Simulation summary

Within hybrid DFT (HSE06), AcFeH₆Li [P3m1] is found to have a volume of 9.9 Å^3/atom.
Within DFT (LDA), Co₆PtRh [P-6m2] is found to have an electronic density of states near the Fermi level (within about 0.2 eV) of 0.961 states/eV per atom, a DOS spin polarization near EF of -21.37 % and a largest local spin magnetic moment μ_spin of 1.715 Bohr magnetons.
Ca2ZrSnS6 [P21/c] (+1.6% biaxial strain in the (001) plane) was studied in PET-OMat-S (machine-learned potential), where its strain energy per atom equals 4.440 meV/atom and its average in-plane stress (tensile positive) equals 1.903 GPa.
Within DFT (r2SCAN), NiVGe [I4/mmm] is found to have a volume of 13.2 Å^3/atom.
Li₂MgS₄Sn [I-42m] was studied in DFT (r2SCAN), where its volume equals 22.1 Å^3/atom.
Within PET-OMat-S (machine-learned potential), Al₃Co₃Cu [R3m] is found to have an elastic stiffness c44 of 60.14 GPa, a Poisson's ratio νH in the Hill approximation of 0.304, a vL (polycrystal) of 5.950 km s⁻¹, a polycrystalline shear wave velocity of 3.157 km s⁻¹ and a Debye temperature ΘD from the average sound velocity of 450.3 K.
A two-dimensional structure of HfS₆TaZr was studied in DFT (r2SCAN) (remark: doubtful), where its work function φ equals 5.27 eV.
Within DD-RSH-CAM, AlGa₄NP₄ [P1] ((001) plane strained biaxially by -2.4%) is found to have a calculated minimum direct band gap of 2.420 eV.
FeGeO2 [P4/nmm] (on the lattice of SnGeO2) was studied in r2SCAN+rVV10, where its net magnetization equals 1.00 Bohr magnetons per atom.
Within PBEsol+DMFT, Cl₆GaPd [P-1] is found to have a maximum dynamically screened moment of a d shell in the paramagnetic state of 0.626 Bohr magnetons and a largest instantaneous d-shell moment m_inst of 1.130 Bohr magnetons.
AuCuGaAl [F-43m] was studied in hybrid DFT (HSE06), where its calculated bandgap energy equals 0.00 eV.
Co₈TiY₃ [R3m] was studied in DFT-PBEsol, where its net magnetization equals 0.50 Bohr magnetons per atom.